| Formula | Symmetry | Method | Remark | Formation energy [eV per atom] |
|---|---|---|---|---|
| HfTiPd2Ge4 | #99 | DFT (LDA) | doubtful: it includes the strain energy of another functional's geometry | -0.56 |
| HgCdZnSe3 | Imm2 | PET-OMAD-S (machine-learned potential) | - | -0.47 |